the reaction Hf(N(CH3)2)2* → Hf(CH3NCH2)(N(CH3)2)* + H* on Si-terminated HfSi(210) (axes b < c < a) was studied in optB88-vdW//rev-vdW-DF2 (remark: the same calculation in rev-vdW-DF2 missed its lab check; the barrier may be too low, as DFT didn't follow the whole path), where its ETS − EIS, with the adsorbed reactant as initial state equals 0.69 eV.
Within GGA-PBEsol, C interstitial at the Σ3 (111)[1-10] symmetric tilt grain boundary in CsCl-type RuAl (one impurity atom per 0.62 nm²) (remark: not checked against measurements; the fracture surfaces are metastable) is found to have a solute-induced change in the work of separation per solute atom in the Rice-Wang model, lowest-energy site on either fracture surface (negative = embrittling) of -2.19 eV.
Within B2GP-PLYP-D3(BJ)//ωB97X-D3(BJ), gaseous ZrEtCl (name: chloro(ethyl)zirconium) (remark: not checked against measurements; a ground state's spin is unsure) is found to have a vertical ionization energy of 6.45 eV and an adiabatic ionization energy (AIE) of 6.29 eV.
Within HSE06 on r²SCAN geometries, a Zn atom (bonded to 5 O; 2.28 Å from the defect) at interstitial H (charge -1; as a hydroxyl; nearest metals Zn at 2.3 Å, Zn at 2.4 Å, Ga at 2.5 Å, Ga at 2.6 Å and In at 2.6 Å) in amorphous In-Ga-Zn-O (In:Ga:Zn = 3:1:1) (remark: such values missed their lab check; a learned potential made the glass; it may ionize in a larger cell; metals trap two of the electrons, and in HSE06 such forms are almost never as stable as charge +1) is found to have a C_Q(⁶⁷Zn) of -14.1 MHz.